DFT results

* the aqueous cleavage of the Si-O bond of Si(OH)-O at a corner of the cage Si4O6, whose other corners bear H (a cluster model of SiO2) by OH⁻, 3 further explicit waters, etchant at 1 mol/L, associative path: ωB97M-V/SMD//B3LYP-D4 (remark: this method missed its lab check) gas-phase electronic part of the Gibbs energy barrier at 25 °C 56.4 kJ/mol, continuum solvation part of the Gibbs energy barrier at 25 °C 10.3 kJ/mol, zero-point part of the Gibbs energy barrier at 25 °C -6.3 kJ/mol, thermal enthalpy part of the Gibbs energy barrier at 25 °C -3.9 kJ/mol, entropic (-TΔS) part of the Gibbs energy barrier at 25 °C 8.3 kJ/mol
* eta2-AlCu: LAK (remark: not checked against measurements) ballistic conductance per area (across the (001) plane) 0.614 ×10¹⁵ S/m², ballistic conductance per area (across the (100) plane) 0.546 ×10¹⁵ S/m², ballistic conductance per area (across the (010) plane) 0.627 ×10¹⁵ S/m², ballistic conductance per area (across the (110) plane) 0.625 ×10¹⁵ S/m², ballistic conductance per area (across the (101) plane) 0.578 ×10¹⁵ S/m², ballistic conductance per area (across the (011) plane) 0.657 ×10¹⁵ S/m²
* wurtzite AlN alloyed with Lu at 8.33% of the cation sites, (0001) film, εxx = εyy = -3%, single SQS cell (Al44Lu4N48): DFT-r2SCAN (remark: not checked against measurements) lattice constant a 3.066 Å, lattice constant c 5.117 Å
* amorphous InGaZnO4 of low density (5.53 g/cm³), O atom (bonded to 2 Ga and 1 Zn; 3.43 Å from the defect) at an O vacancy (charge +2; the missing O was bonded to 2 In and 2 Ga; nearest metals In at 2.3 Å, Ga at 2.5 Å, In at 2.6 Å, Ga at 3.0 Å and Ga at 3.3 Å): HSE06 on r2SCAN geometries (remark: such values missed their lab check; a learned potential made the glass) quadrupole coupling C_Q of ¹⁷O -5.48 MHz
* near-interface N-Ga3 dangling bond for Al2SiO5 on GaN(0001), 1.2 Å deep in GaN, interface 2, N-face (000-1) GaN/Al2SiO5: DFT-HSE06 (remark: one site in one model; this method failed its lab check on Si and SiC) transition level above valence band of GaN (0/-1) 1.37 eV
* monoclinic HfO2(-111) with hydroxyl coverages of 2.3 OH/nm² (terminal) and 2.3 OH/nm² (bridging), reaction O-H* + SiMe2(NMe2)2 → O-SiMe2(NMe2)* + HNMe2 (first ligand exchange), 1.31 nm² surface cell: r2SCAN+rVV10 (remark: this method missed its lab check on barriers; a higher saddle may lie on the way; a lower path may exist; other bonds change too; the barrier may be largely the molecule's release from another site) reverse barrier (from the adsorbed products) 1.29 eV
* monoclinic (P21/c) ZrO2 with Sr on 6.25% of the cation sites and compensating vacancies on 3.12% of the O sites, clamped to the polar phase's (111) plane at +2% biaxial strain, in its own lowest orientation, one quasi-random Zr30Sr2O62 cell: r2SCAN+rVV10 volume per cation site 34.60 Å³, mean in-plane stress (positive if tensile) -1.7 GPa
* gaseous WOBr3⁻, triplet, anion of: tribromooxotungsten: ωB97X-D3(BJ) Hirshfeld charge on the W atom 0.33 e, Hirshfeld charge on the O atom -0.39 e, Hirshfeld charge on each Br atom -0.32 e, Hirshfeld spin population on the W atom 1.60, Hirshfeld spin population on the O atom 0.00, Hirshfeld spin population on each Br atom 0.13
* gaseous Mo(CNMe)⁻, quartet, anion of: (methyl isocyanide)molybdenum: PBE0-D3(BJ)//ωB97X-D3(BJ) electronic energy of the sextet relative to the quartet 0.09 eV
* bare Ru(0001), ordered monolayer of the phosphonic acid C4H11O3P (R-PO(OH)2 → RPO3* + H2, R = butyl), 4.54 molecules per nm², 2 per cell: optB88-vdW on rev-vdW-DF2 geometries (remark: this kind of calculation missed its lab check; such changes were mostly too negative; noisy by about 0.05 eV) change in work function on coating -1.16 eV
* MoSi2(110) surface step (CH3)3CNH2(a) → (CH3)3CNH(a) + H(a) (tetragonal phase, Mo/Si-terminated): optB88-vdW//rev-vdW-DF2 (remark: the same calculation in rev-vdW-DF2 missed its lab check) activation barrier from the adsorbed reactant 1.42 eV, energy of the transition state relative to the gas-phase reactant 0.00 eV
* a free-standing (001) film of 6 cation layers cut from monoclinic (P21/c) ZrO2, with 2 HCl taken up on each face per 27 Å² cell: r2SCAN+rVV10 (remark: not checked against measurements) spacing between cation layers 1 and 2 (counted from the surface, mean of both faces) 2.648 Å, spacing between cation layers 2 and 3 (counted from the surface, mean of both faces) 2.641 Å, spacing between cation layers 3 and 4 (counted from the surface, mean of both faces) 2.638 Å
* reaction Ta(HN(CH3)2)N* → TaN* + HN(CH3)2* on N-terminated ε-TaN(10-11): harmonic transition-state theory on rev-vdW-DF2 (remark: this method missed its lab check on barriers) log10 of the forward rate constant in s⁻¹ (200 °C) 5.1, log10 of the forward rate constant in s⁻¹ (300 °C) 6.5, log10 of the forward rate constant in s⁻¹ (400 °C) 7.5, log10 of the backward rate constant in s⁻¹ (300 °C, per site at unit coverages) 5.2
* α-cristobalite SiO2(101) with OSi(CH3)3 and OH surface densities of 2.4 and 2.4 nm⁻², respectively, band of the antisymmetric C-H stretch of CH3 bonded to Si (24 modes per cell), cell area 1.6 nm²: DFT-PBEsol (remark: such values missed their lab check in r2SCAN+rVV10; one of several forms of this termination) harmonic wavenumber (intensity-weighted mean) 3041 cm-1
* isolated neutral Rb–Ru diatomic system, most stable electronic state found, E = 0 for the dissociated atoms: scalar-relativistic CCSD(T) (remark: not checked against measurements) interaction energy (1.6 Å apart) 12.32 eV, interaction energy (1.8 Å apart) 4.332 eV, interaction energy (2 Å apart) 1.444 eV, interaction energy (2.2 Å apart) 0.506 eV, interaction energy (2.4 Å apart) -0.310 eV, interaction energy (2.6 Å apart) -0.774 eV
* amorphous In-Ga-Zn oxide (In:Ga:Zn = 1:3:2), O atom (bonded to 2 Ga and 1 Zn; 3.65 Å from the defect) at interstitial H (charge -1; as a hydroxyl; nearest metals Ga at 2.4 Å, Ga at 2.5 Å, Ga at 2.5 Å, Ga at 2.7 Å and In at 3.3 Å): HSE06 on r2SCAN geometries (remark: such values missed their lab check; a learned potential made the glass; it may ionize in a larger cell; metals trap two of the electrons, and in HSE06 such forms are almost never as stable as charge +1) quadrupole coupling C_Q of ¹⁷O 3.92 MHz
* orthorhombic Pca2₁ Hf0.5Zr0.5O2, ε = 0% (biaxial), (111) film, Hf16Zr16O64 SQS supercell, uniform P reversal, spacer and polar layers trading places: DFT-r2SCAN (remark: not checked against measurements) spontaneous polarization (half the charge switched along c) 51.9 μC/cm²
* reaction TiNF2* + H* → TiNF* + HF* on the N/Ti-terminated TiN(100) surface: r2SCAN+rVV10//rev-vdW-DF2 (remark: the same calculation in rev-vdW-DF2 missed its lab check; freeing the products takes more than this barrier; a reactant or product has no intact minimum) activation barrier from the separately adsorbed reactants 2.35 eV
* oxygen-deficient wurtzite ZnO (4.17% of O sites vacant, no charge compensation), stress: 0, cell: Zn48O46, polarization reversal path: lowest found without constraints, formula units switched: 48: DFT-r2SCAN (remark: not checked against measurements) switching barrier 57.7 meV per formula unit
* single Ru adatom on Mo(110) covered by one pseudomorphic Pd layer: r2SCAN+rVV10 (remark: the added element's arrangement is assumed) distance to the nearest Pd atom (at the easiest hop's saddle) 2.51 Å, height above the clean surface's outermost atom (at the easiest hop's saddle) 2.01 Å, Bader charge (at the easiest hop's saddle) 0.18 e, magnitude of its Hirshfeld spin moment (at the easiest hop's saddle) 2.88 μB
* cleavage of the TeCl3–Cl bond in gas-phase TeCl4: CCSD(T)//ωB97X-D3(BJ) (remark: not checked against measurements) bond dissociation energy at 0 K 2.51 eV
* CH3CH(O)CH2N(CH2)CH2 on Ni-terminated δ-Ni2Si(100), indexed with b < a < c: optB88-vdW//rev-vdW-DF2 (remark: the same calculation in rev-vdW-DF2 missed its lab check) formation energy (against CH4(g), NH3(g), H2O(g) and H2(g)) 3.60 eV
* amorphous 2:1:1 indium-gallium-zinc oxide, O atom (bonded to 3 In and 1 Zn; to 2 In and 1 Zn without the defect; 2.78 Å from the defect) at interstitial H (charge -1; as H on metal; nearest metals Zn at 1.7 Å, In at 1.9 Å, In at 2.6 Å, Zn at 2.7 Å and In at 3.0 Å): DFT-r2SCAN (remark: not checked against measurements; a learned potential made the glass; usually not the lowest form at this charge; without the cell's charged background, about 0.2 eV higher per unit of positive charge; with the core hole its sign may differ) initial-state O 1s binding-energy shift (relative to its element's mean in the defect-free film) -0.29 eV, initial-state O 1s binding-energy shift (relative to the same atom without the defect) 0.07 eV
* the reaction TiCl* → Ti* + Cl* on Al-terminated Al3Ti(110): optB88-vdW//rev-vdW-DF2 (remark: this method puts whole depositions too far uphill) reaction energy (each species adsorbed separately) 0.92 eV